DFT results

Formula	Case	Theory	Remark	Result
low-cristobalite SiO₂(101) (single-silanol coverage: 4.9 nm⁻²)	gain peak (mostly the O-H stretch of hydrogen-bonded OH bonded to Si; the lower in wavenumber of 2 such) in the infrared difference spectrum (after less before, reacting groups only, field normal to the surface, 20 cm-1 line width) of the step O-H* + Mo(NMe2)4 → O-Mo(NMe2)3* + HNMe2, supercell cross-section 1.6 nm²	r2SCAN+rVV10	not checked against measurements; the product may have lower forms	infrared intensity per cell of a single line as high as the gain peak 460 km/mol
fluorinated monoclinic HfO2(-111), with 18.3 F per nm²	recoil ejection of F from the surface, kick 25° from the outward normal at a random open azimuth to the F atom, which has 1 F-Hf bond to the surface and is outermost, 1.31 nm² cell at 0 K, one trajectory after a recoil of 8.179 eV	r2SCAN molecular dynamics	-	atomic-sphere magnetic moment of the F at t = 7.25 fs 0.00 μ_B; atomic-sphere magnetic moment of the F at t = 14.62 fs 0.00 μ_B; atomic-sphere magnetic moment of the F at t = 23.4 fs 0.00 μ_B; atomic-sphere magnetic moment of the F at t = 35.52 fs 0.32 μ_B; atomic-sphere magnetic moment of the F at t = 47.24 fs 0.40 μ_B